Simulation summary

Hf$_{2}$Mg$_{2}$Sc$_{3}$ (Cmmm) / DFT (r2SCAN) / bulk modulus B: 61 GPa
SmTl$_{3}$Sb$_{2}$Se$_{6}$ (C2/m) / r2SCAN+rVV10 / nearest-neighbour Sb–Se distance: 2.87 Å / nearest-neighbour Sm–Se distance: 2.91 Å / nearest-neighbour Tl–Se distance: 3.25 Å